| compound | space group | case | functional | remark | result | measured |
|---|---|---|---|---|---|---|
| Y4SnSbSeS | P2/m | - | r2SCAN+SOC | - | calculated band gap 0.00 eV | - |
| Pt₄AgPdGe₂ | Cm | - | HSE06 | - | density of states within about 0.4 eV of the Fermi level 0.264 states/eV per atom; energy of mixing from Pt2PdGe and Pt2AgGe in the C2/m structure 5.303 meV/atom | - |
| epsilon-dititanium nitride | P4₂/mnm | - | r2SCAN | - | lattice constant a 4.935 Å; lattice constant c 3.023 Å | a = 4.946, c = 3.03 Å (β, TiO2 type) |
| W₂Fe₃P | P6₃/mmc | S_P center, sublattice concentration 1/6 | r2SCAN | - | density of states within about 0.4 eV of the Fermi level 0.828 states/eV per atom; spin polarisation near the Fermi level -16.47 %; net spin moment of the cell 37.67 μB; largest spin moment on one atom 2.127 μB | - |
| Ag₈Ge | C2/m | - | r2SCAN | - | volume 17.3 Å³ per atom | - |
| bismuth-I | - | - | LDA | - | calculated band gap 0.00 eV | smallest direct gap 0.01 eV (semimetal, gap at L point, approximate) |
| YPSe₄ | P1̄ | - | HISS | - | calculated band gap 2.35 eV | - |
| 4H-tin disulfide | P6₃mc | Sc_Sn center, sublattice concentration 1/8 | PET-OMAD-S (machine-learned potential) | doubtful: it includes the strain energy of another functional's geometry | substitution energy -2.33 eV | - |
| Sr₃Cu₂In₄ (110) surface | C2/m | film 8.6 angstroms in thickness | AM05 | doubtful: the cells may differ in a second way, such as a distortion that only some of them made, so their differences needn't come from the stated change | work function 2.47 eV | - |
| Ca₃Mn₆S₂I₁₆ | Cm | pair in the middle configuration | PBEsol+DMFT | - | largest lasting moment of a d shell in the paramagnet 4.859 μB; largest instantaneous moment of a d shell 4.873 μB | - |
| hexagonal gadolinium indate | - | Pb_In center, sublattice concentration 1/6 | M06-SX | doubtful: the run may have ended in a false, metastable or unconverged electronic or spin state | calculated widest gap near the Fermi level 1.664 eV; calculated gap between filled and empty levels 0.000 eV; net spin moment of the cell 41.5 μB | - |
| Cu₄PbGeS₄Se₂ | Cm | - | PBEsol | - | volume 20.2 Å³ per atom | - |